{"compound": "3C-silicon carbide", "space_group": "No. 216", "system": "calcium atom occupying a carbon lattice site, q = +3, S = 1/2, Ca relaxed off-site, no electron-phonon scattering, defect density 1e20 cm⁻³", "method": "HSE06 (partly with r2SCAN force constants) + T-matrix and Boltzmann transport", "remark": "the same calculation in r2SCAN missed its lab check on dopants that give free carriers; leaves out scattering by the defect's spin or reorientation; may not be converged in the phonon mesh; from a small supercell, whose images affect the defect strongly", "κ_L (300 K, defect mass perturbation only) [W m⁻¹ K⁻¹]": 357}
{"compound": "cubic boron arsenide", "system": "oxygen atom occupying an arsenic lattice site, q = -1, spin moment 2 μB, O relaxed off-site, defect density 1e20 cm⁻³, without phonon-carrier scattering", "method": "PBEsol (partly with r2SCAN force constants) + T-matrix and Boltzmann transport", "remark": "the same calculation in r2SCAN missed its lab check on dopants that give free carriers; leaves out scattering by the defect's spin or reorientation; from a small supercell, whose images affect the defect strongly", "κ_L (300 K, defect mass perturbation only) [W m⁻¹ K⁻¹]": 228, "LTC at 300 K with the defect modelled solely by changes in interatomic force constants [W m⁻¹ K⁻¹]": 107}
{"compound": "wurtzite aluminum nitride", "system": "carbon atom occupying a nitrogen lattice site, q = -1, defect density 1×10²⁰ cm⁻³, without phonon-carrier scattering, orientational average", "method": "HSE06 (partly with r2SCAN force constants) + T-matrix and Boltzmann transport", "remark": "the same calculation in r2SCAN missed its lab check on dopants that give free carriers; the defect's scattering is probably a little low; the change in the bonds probably reaches beyond the atoms calculated", "k_L (T = 300 K, boundary scattering length 20 nm) [W m⁻¹ K⁻¹]": 34.9, "k_L (T = 300 K, boundary scattering length 100 nm) [W m⁻¹ K⁻¹]": 92.2, "k_L (T = 300 K, boundary scattering length 1000 nm) [W m⁻¹ K⁻¹]": 194}
{"compound": "ZnInGaO4 (indium gallium zinc oxide)", "space_group": "No. 160", "system": "magnesium atom occupying an indium lattice site, ordered host, defect charge -1, defect density 1E20/cm³, carrier scattering of phonons omitted, direction-averaged", "method": "r2SCAN + T-matrix and Boltzmann transport", "remark": "this method missed its lab check on dopants that give free carriers; the real, disordered material conducts heat much less well", "κ_L (300 K, defect mass perturbation only) [W m⁻¹ K⁻¹]": 23.1}
{"compound": "zinc-blende GaAs", "space_group": "F-43m", "system": "Ca on Ga's site, charge -1, no free-carrier scattering, 1e20 defects/cm³", "method": "PBEsol (partly with r2SCAN force constants) + T-matrix and Boltzmann transport", "remark": "the same calculation in r2SCAN missed its lab check on dopants that give free carriers; the defect's scattering is probably a little low; from a small supercell, whose images affect the defect strongly", "LTC at 300 K with the defect modelled solely by changes in interatomic force constants [W m⁻¹ K⁻¹]": 16.8}